Simulation summary

1. Al₃In₂NAs₄ [Imm2]: HSE06 energy relative to the composition-weighted average of In₅NAs₄ and Al₅NAs₄ in their Imm2 forms 60.78 meV atom⁻¹
2. FeRu₃Al₄ [P4/mmm]: SevenNet-0 (machine-learned potential) min. optical phonon freq. at Γ (imag. as negative) 79.38 cm-1
3. GaAlBP₃ [C222₁]: PET-MAD-S 1.6 (machine-learned potential) min. optical phonon freq. at Γ (imag. as negative) 128.3 cm-1, isotropic average of the lattice thermal conductivity tensor at room temperature 47.76 W/m·K, κ_l,avg (300 K, no isotope scattering) 49.51 W/m·K
4. Cu3Y2AlO6 [C2/m]: PBEsol average high-frequency dielectric constant 5.394, direction-averaged n(0) 2.322
5. ScZrSnN [P-6m2]: HSE06 theoretical bandgap 0.0 eV
6. SiSe₂ [Ibam], 6 GPa: HSE06+D3(BJ) min. optical phonon freq. at Γ (imag. as negative) 99.66 cm-1
7. ordered La₂Si₁.₅Ge₀.₅O₇ [Pm]: r²SCAN static dielectric constant κ 11
8. BaSr₂La₃N₃O₃ [Cm]: PBEsol (remark: doubtful: it relaxed to a cell whose proportions differ from the given one's by over 8%) CBM effective mass 0.80 mₑ
9. LaSc3S4 [Pm-3m]: SCAN+rVV10 atomic volume 20 A^3/atom
10. Be3Hg5S6Se2 [P3m1]: PBEsol (remark: without LO-TO splitting) highest phonon wavenumber at q = 0 (without LO–TO splitting) 623 cm-1
11. Zr₃GeO₈ [I-42m]: PBEsol min. optical phonon freq. at Γ (imag. as negative) 135.3 cm-1, average high-frequency dielectric constant 5.252, direction-averaged n(0) 2.292, n_e − n_o -0.091
12. Mg₃Si₂ [P4/mbm]: HSE06 (remark: without LO-TO splitting) highest phonon wavenumber at q = 0 (without LO–TO splitting) 422 cm-1